Compound  Space group  Case  Functional  Remark  Result
Q³ α-cristobalite SiO$_2$(101) surface (4.9 SiOH nm⁻²)  -  band of the rock of CH3 bonded to Al (mixed with the motion of the slab's own bonds; antisymmetric Al-O stretch of O bonded to two Al and C; the lower in wavenumber of 2 such; 6 modes per cell) at the reacting site after the step O-SiMe3* + [AlMe2(OiPr)]2 → O-Al2Me3(OiPr)2* + SiMe4 (earlier: SiMe3(NMe2) binds at O-H and loses NMe2 as HNMe2), cell area 1.6 nm²  r2SCAN+rVV10  not checked against measurements; the product may have lower forms; less sure, as it couples to atoms that were held  out-of-plane IR intensity per cell 24 km/mol
zincite (ZnO)  -  Ir-on-Zn substitution, ground-state configuration in each charge state  DD-r2SCAN  not checked against measurements  (3+/2+) thermodynamic transition level above the valence band edge 0.89 eV; d(E$_T$ − E$_V$)/dp, +3/+2 level -37 meV/GPa; shift per unit pressure of the (+3/+2) trap depth measured from the conduction band edge, E$_C$ − E$_T$ 52 meV/GPa
extra I atom on NiSi(111) (Ni/Si termination) at a pre-existing I coverage of 6.0 nm⁻²  -  surface cell area 1.16 nm²  rev-vdW-DF2  this method missed its lab check on clean surfaces; the surface itself rearranges; the layer rearranges into a higher form than its reference, and a lower one may exist  E$_{ad}$ (negative = bound) -1.56 eV; ΔE$_{ads}$ relative to the clean surface (positive = weaker adsorption) 1.24 eV
zinc-blende GeSi  F$\bar{4}$3m, #216  K-on-Ge substitution, under the most favourable growth conditions for the dopant, Δμ_K = -0.58 eV and Δμ_Ge = 0 eV relative to the elemental phases  r2SCAN with HSE06 band edges  not converged with the cell's size; not checked against measurements  charge-state +1 formation energy (E$_F$ at the VB maximum) 5.07 eV; charge-state 0 formation energy (E$_F$ at the VB maximum) 5.14 eV
a-Hf$_2$Si$_2$O$_5$N$_2$  -  reaction Si-O + H2 → Si-H + H-O of one molecule with one Si-O bond, at one 1.66 Å bond picked as typical, with the attacked Si bonded to 2 O and 2 N, and the leaving O to 1 Si and 2 Hf at angles of 92° and 97° to the bond, with the molecule beside it, before it reacts  r2SCAN+rVV10  a learned potential made the glass  attacked-Si Bader charge 3.14 e; QTAIM charge of the leaving O atom -1.47 e; partial charge (Bader) on the attacking H of the molecule -0.02 e; AIM charge on the hydrogen atom being transferred 0.00 e
gas-phase conversion of W(NH$_2$)Cl$_4$ to W(NH$_2$)$_2$Cl$_3$ via protonolysis by NH$_3$ with release of HCl  -  -  ωB97X-D3(BJ)  -  interatomic distance R(H-Cl) of the newly created bond in the second product 1.28 Å; Mayer bond order between the newly bonded H and Cl atoms in the second product 0.99
monoclinic Hf$_{0.5}$Zr$_{0.5}$O$_2$ (P21/c) alloyed with Ge and Ce at 3.12% and 3.12% of the metal sites, respectively  -  unstressed, disorder represented by a single Hf$_{15}$Zr$_{15}$GeCeO$_{64}$ quasirandom cell  LDA  not checked against measurements  mean optical dielectric constant 5.20
H-terminated Ge(110)  -  neutral Se atom on Ge's site, 1.36 nm² surface cell  rev-vdW-DF2//r2SCAN+rVV10  r2SCAN+rVV10 missed its lab check; the dopant has lost some of that site's bonds  E$_{seg}$(6→surface), negative = favourable -0.71 eV; E$_{seg}$, sixth layer → top layer, with the top-site H released as ½ H$_2$ gas (negative = favourable) -1.08 eV